- wolframite-type indium tantalate, +1% biaxial strain in the (001) plane, other dimensions held: GGA-PBEsol E_strained − E_unstrained 2.979 meV/atom, average in-plane stress (tensile positive) 3.862 GPa
- tetragonal ordered Ba0.8Ca0.2Te in I4/mmm, tetragonal, +0.8% biaxial strain in the (110) plane: GGA-PBEsol E_strained − E_unstrained 1.348 meV/atom, average in-plane stress (tensile positive) 0.661 GPa
- tetragonal TaNbCo2Si2 in P-4m2, tetragonal, -1.5% biaxial strain in the (001) plane: r²SCAN E_strained − E_unstrained 8.750 meV/atom, average in-plane stress (tensile positive) -6.524 GPa
- tetragonal BaSrSn2N4 in I-4, tetragonal, +0.5% uniaxial strain along [110]: PET-MAD-S 1.6 (machine-learned potential) E_strained − E_unstrained 0.002 meV/atom, uniaxial stress (+ tensile, − compressive) 0.075 GPa
- brookite titanium dioxide in Pbca, orthorhombic, +1.6% uniaxial strain along [001], other dimensions held: PET-OMat-S+D3(BJ) (machine-learned potential) E_strained − E_unstrained 2.383 meV/atom, uniaxial stress (+ tensile, − compressive) 4.361 GPa
- InAlPAs in P3m1, -1.5% uniaxial strain along [1-100]: N12 E_strained − E_unstrained 1.739 meV/atom, uniaxial stress (+ tensile, − compressive) -1.540 GPa
- cubic Rh4Sn3Pb5 in P-43m, cubic, -1.2% uniaxial strain along [110]: rMS-RPBEl E_strained − E_unstrained 0.183 meV/atom, uniaxial stress (+ tensile, − compressive) -0.304 GPa
- rhombohedral TiAlO3 in R-3, rhombohedral, +0.5% biaxial strain in the (0001) plane: MACE-MPA-0 (machine-learned potential) E_strained − E_unstrained 0.588 meV/atom, average in-plane stress (tensile positive) 1.928 GPa
- hexagonal molybdenum dinitride in P63/mmc, hexagonal, -1.2% uniaxial strain along [11-20]: GGA-PBEsol E_strained − E_unstrained 2.091 meV/atom, uniaxial stress (+ tensile, − compressive) -5.812 GPa
- beta-gallium(III) oxide, +1.5% biaxial strain in the (010) plane: GGA-PBEsol E_strained − E_unstrained 5.047 meV/atom, average in-plane stress (tensile positive) 5.024 GPa
- hexagonal dihafnium sulfide in P63/mmc, hexagonal, -1.2% biaxial strain in the (10-10) plane: HSE E_strained − E_unstrained 5.216 meV/atom, average in-plane stress (tensile positive) -3.546 GPa
- SrHgIn2Ge in I4mm, -0.8% biaxial strain in the (110) plane: r²SCAN E_strained − E_unstrained 0.455 meV/atom, average in-plane stress (tensile positive) -0.433 GPa
- β-cristobalite silica in I-42d, tetragonal, +3% uniaxial strain along [100], other dimensions held: r²SCAN E_strained − E_unstrained 3.309 meV/atom, uniaxial stress (+ tensile, − compressive) 2.808 GPa
- tetragonal lithium tetraiodoaluminate in I-4, tetragonal, -1% biaxial strain in the (100) plane: WC E_strained − E_unstrained 0.309 meV/atom, average in-plane stress (tensile positive) -0.115 GPa
- trigonal BaSi2 in P-3m1, +5.4% shear strain between [0001] and [1-100]: PET-MAD-S 1.6 (machine-learned potential) E_strained − E_unstrained 11.38 meV/atom, shear stress 2.539 GPa
- CrB-type YGe, -2.4% uniaxial strain along [100]: PET-OMat-S (machine-learned potential) E_strained − E_unstrained 4.274 meV/atom, uniaxial stress (+ tensile, − compressive) -2.459 GPa
- tetragonal Mg4Zn3O7 in I4/mmm, tetragonal, -1.5% biaxial strain in the (001) plane: r²SCAN E_strained − E_unstrained 4.519 meV/atom, average in-plane stress (tensile positive) -5.160 GPa
- tetragonal Mo2IrSi3 in P4/mmm, tetragonal, +3% biaxial strain in the (110) plane, other dimensions held: PET-OMat-S (machine-learned potential) E_strained − E_unstrained 33.46 meV/atom, average in-plane stress (tensile positive) 11.96 GPa
- tetragonal CsCaP in P4/nmm, tetragonal, +0.5% biaxial strain in the (001) plane: BEEF-vdW E_strained − E_unstrained 0.204 meV/atom, average in-plane stress (tensile positive) 0.205 GPa
- orthorhombic InGaAl2P4 in Amm2, orthorhombic, +1% biaxial strain in the (001) plane: r²SCAN E_strained − E_unstrained 1.675 meV/atom, average in-plane stress (tensile positive) 1.251 GPa
- monoclinic Mg3VO4 in P2/c, monoclinic, -3.6% biaxial strain in the (100) plane, other dimensions held: r²SCAN (remark: doubtful: two programs disagree under PBEsol) E_strained − E_unstrained 34.85 meV/atom
- orthorhombic Ir6Zn3Al2Ga in Immm, orthorhombic, +1.2% shear strain between [001] and [010]: SevenNet-l3i5 (machine-learned potential) E_strained − E_unstrained 0.511 meV/atom, shear stress 0.979 GPa
- palmierite-type Ba3Nb2O8 in R-3m, rhombohedral, -1.6% biaxial strain in the (0001) plane: r²SCAN E_strained − E_unstrained 2.877 meV/atom, average in-plane stress (tensile positive) -1.690 GPa
- orthorhombic silver aluminum telluride in Pmn21, orthorhombic, +1.6% biaxial strain in the (100) plane, other dimensions held: SCAN+rVV10 E_strained − E_unstrained 4.471 meV/atom, average in-plane stress (tensile positive) 1.429 GPa